Calculated properties

## TiGeTe$_{6}$ [C2/m, #12]
r2SCAN+D4 results
total magnetic moment per atom: 0.00 μ_B/atom

## cubic Ag$_{3}$PO$_{4}$
hybrid DFT (HSE06) results
calculated band-gap energy: 1.77 eV

## 2H-NbLiS$_{2}$
r2SCAN, of the electrons alone, at long wavelengths results
optical index n: 3.403
refractive index anisotropy (Δn): 1.243

## Nb$_{5}$B$_{8}$Cl$_{2}$ [R-3m, #166]
DFT (r2SCAN) results
volume per atom: 11.4 A^3/atom